DFT results

crystal; symmetry; system; method; result; measured
Sc3Zr2N5; C2/m; -; phonons alone in PBEsol, at 300 K; electron mean free path at 300 K 11.6 nm; -
Ag3CuZnBeSi2Se7S; P1; -; Kwant, on bands from HSE06 with spin-orbit coupling; "J_peak (forward tunnelling) 1.4 log₁₀ of A/cm²; tunnelling resistance at zero bias -2.9 log₁₀ of Ω cm²; tunneling current density at 0.3 V reverse bias 3.1 log₁₀ of A/cm²"; -
Ac3RhO7; Cmcm; -; r2SCAN meta-GGA; K0 109 GPa; -
HfZrC2; R-3m; spin-orbit: if heavy; the bands' velocities (r²SCAN, with PBEsol's spin-orbit correction); ωp (r2SCAN + SOC correction, if any) 3.29 eV; -
(211)-oriented V3W surface; Pm-3n; -; r2SCAN meta-GGA; surface energy per unit area 2.91 J/m²; -
LaCu3FeHfTi2O12; P-1; -; r²SCAN+U; "volumetric mass density 6.57 g/cm^3; decomposition energy ΔEd (compound minus competing phases) 39 meV atom⁻¹"; -
BaY6Si3B6O24F2; P3m1; -; r²SCAN, averaged at 300 K, over all directions; avg. mh* 15.12 mₑ; -
Sn4SbTe7; P-3m1; -; r²SCAN+rVV10; "ωp (E ∥ a) 2.73 eV; plasma frequency along the b axis 2.73 eV; plasma frequency along the c axis 2.08 eV; largest principal value of the plasma frequency tensor 2.73 eV"; -
LaIr2Au3; P6/mmm; -; r2SCAN meta-GGA; average volume per atom 19.6 Å³ per atom; -
Sr2Te5Cl2; Cmcm; -; r2SCAN meta-GGA; "spectral width of the transparent region above the lowest plasmon frequency 0.00 eV; hyperbolic bandwidth 3.38 eV; CIELAB chroma C*ab 5; color coordinate L* 86; CIE a* -2; b* 4"; -
(102)-oriented TiO2 surface; P4_2/nmc; -; r2SCAN meta-GGA; surface energy per unit area 0.64 J/m²; TiO2 (rutile, P42/mnm): mean surface energy = 2.2 J/m² (surface enthalpy)
Ba2AuAs; Cmcm; -; r²SCAN+rVV10; "rigidity modulus 9 GPa; E 24 GPa"; -